Simulation summary

We ran DD-RSH-CAM on Cd substituting for Hf in zircon-type hafnium silicate (remark: this charge state isn't settled) and found that its distance between Cd and its nearest neighbor O in the +2 charge state is 2.04 angstrom, its Cd displacement from the ideal lattice site, charge state +2 is 0.39 angstrom, its distance between Cd and its nearest neighbor O in the 0 charge state is 2.15 angstrom, its Cd displacement from the ideal lattice site, charge state 0 is 0.24 angstrom, its distance between Cd and its nearest neighbor O in the -1 charge state is 2.20 angstrom and its Cd displacement from the ideal lattice site, charge state -1 is 0.08 angstrom.